DFT results

formula	symmetry	system	theory	remark	result	lab value
Cd₂ZnSeTe₂	Imm2	biaxial ε∥ = +1%, (100) plane	GLLB-SC	-	electron effective mass m* 0.08 m₀	-
In6TeSSe4	-	sheet, +0.8% uniaxial strain in its plane, at right angles to a shortest lattice vector	r2SCAN	-	theoretical lowest direct band-gap energy E_dir 1.881 eV	-
InB₃N₃Sb	Pmm2	-	PET-OMAD-S (machine-learned potential)	doubtful: it includes the strain energy of another functional's geometry	ΔEf -0.15 eV per atom	-
Cd₂SeSO₈	Pm	+2% (001) biaxial strain, out-of-plane dimension fixed	SevenNet-0 (machine-learned potential)	-	elastic strain energy 4.292 meV per atom; mean biaxial stress (tension positive) 2.384 GPa	-
VSiCSn	P3m1	-	PBE	-	volume 18.0 Å^3/atom	-
zinc-blende InP	F4̄3m	+1.6% [001] uniaxial strain	GFN1-xTB (tight binding)	-	elastic strain energy 1.018 meV per atom; uniaxial stress (tension positive) 0.790 GPa	-
TiPtSi₂	Pmmm	-2.4% [010] uniaxial strain	PBEsol	-	maximum distance from Si to its first-shell neighbors 2.844 Å; strain averaged over the two transverse directions 1.338 %	-
δ-Pd₂Al₃	P3̄m1	biaxial ε∥ = +3%, (112̄0) plane	PBEsol	-	volume 16.3 Å^3/atom	-
BaVGe₂O₇	Cmcm	-	PBE+U	-	lattice parameter a 5.577 Å; b-axis length 16.08 Å; c-axis lattice parameter 7.410 Å	-
Mo6CaS8	R-3	+1.6% uniaxial strain along [0001]	PBEsol	-	strain averaged over the two transverse directions -0.595 %	-
AuCuIn2	P-3m1	-	PBEsol	-	volume 20.0 Å^3/atom	-
Cu₂TlSe₂O₁₀	C2/m	+3% (001) biaxial strain, out-of-plane dimension fixed	LDA	-	elastic strain energy 5.107 meV per atom; mean biaxial stress (tension positive) 1.838 GPa	-
hexagonal FeTe	-	-	PBEsol	-	electronic density of states near the Fermi level (within about 0.2 eV) 0.832 states/eV per atom; avg. Fermi velocity vF 3.565 10⁵ m/s; spin polarisation near the Fermi level -8.73 %; max. atomic spin moment ms 1.504 Bohr magnetons	FeTe (P4/nmm): ordered moment 2 μB (for Fe, approximate, slightly off-stoichiometric)
PbGe₃Se₄	Cm	-	r2SCAN	doubtful: it includes the strain energy of another functional's geometry	ΔEf -0.27 eV per atom	-
SrMn₂As₂	P3̄m1	+2% (0001) biaxial strain, out-of-plane dimension fixed	PBEsol	not the ground state	net spin moment 1.07 Bohr magnetons per atom	-
Sr₃NbTi₂O₉	P4/mmm	-	PBE	-	ΔEf -3.08 eV per atom	-
ordered Sn₀.₂₅Si₀.₂₅Ge₀.₅	P6₃mc	biaxial ε∥ = -1.6%, (0001) plane	PBEsol	-	electronic density of states near the Fermi level (within about 0.2 eV) 0.059 states/eV per atom; elastic strain energy 6.354 meV per atom; mean biaxial stress (tension positive) -2.490 GPa	-
KHg	P1̄	-	PBEsol	-	maximum distance from K to its first-shell neighbors 4.283 Å	-
BaSr2Ti3O9	P-3m1	-	PBEsol	-	volume 12.1 Å^3/atom	-
Cd₃Hg₃S₅Se	P3m1	biaxial ε∥ = -2%, (0001) plane	PET-OMAD-S (machine-learned potential)	-	elastic strain energy 5.811 meV per atom; mean biaxial stress (tension positive) -1.827 GPa	-
H₂MnO₂	-	2D slab	PW91	-	max. atomic spin moment ms 4.609 Bohr magnetons	-
ordered Sn₀.₂₅Ge₀.₂₅Si₀.₅O₂	Cmmm	pressurized to 20 GPa	PBEsol	-	hole eff. mass (directional harmonic avg.) 1.242 m₀	-
BaTe₃	P4̄2₁m	-	PBEsol	-	ΔEf -0.90 eV per atom	-
ordered Ga₀.₅Al₀.₅P	Cm	Cm site ordering, fraction of unlike pairs = 56%	GFN1-xTB (tight binding)	-	volume 21.9 Å^3/atom	-